{"compound": "Mn₈Ru₃Pd", "space_group": "P4/mmm", "method": "DFT (r2SCAN)", "remark": "doubtful: it relaxed to a cell whose proportions differ from the given one's by over 8%", "elastic constant C44 [GPa]": 120.8, "largest spin moment on one atom [μB]": 3.924}
{"compound": "AlGaWO6", "space_group": "P-31c", "method": "PET-OMat-S+D3(BJ) (machine-learned potential)", "elastic constant C44 [GPa]": 111.3, "Poisson's ratio (Hill average)": 0.274, "longitudinal speed of sound in a polycrystal [km/s]": 7.017, "transverse speed of sound in a polycrystal [km/s]": 3.915, "elastic Debye temperature [K]": 599.7}
{"compound": "HfCdMg₂", "space_group": "P4/mmm", "method": "PET-MAD-S 1.6 (machine-learned potential)", "elastic constant C44 [GPa]": 51.65, "Poisson's ratio (Hill average)": 0.324}
{"compound": "HfAgGe₂", "space_group": "P4/nmm", "method": "PET-MAD-S 1.6 (machine-learned potential)", "elastic constant C44 [GPa]": 49.66, "Poisson's ratio (Hill average)": 0.294, "longitudinal speed of sound in a polycrystal [km/s]": 4.335, "transverse speed of sound in a polycrystal [km/s]": 2.343, "elastic Debye temperature [K]": 299.3}